Computed values

Calculations on Co2ZnAl [Fm-3m] with DFT-PBEsol yield a mean atomic volume of 11.3 Å^3/atom. Calculations on Ca2SnS4 [P21/m] with r2SCAN+rVV10 yield a mean atomic volume of 23.0 Å^3/atom. With DFT-r2SCAN, we obtain for Zr3Nb2Sn2Si [P63/mmc] a mean atomic volume of 20.2 Å^3/atom. Calculations on RuAu3P3 [P-1] with r2SCAN+rVV10 yield a mean atomic volume of 16.3 Å^3/atom.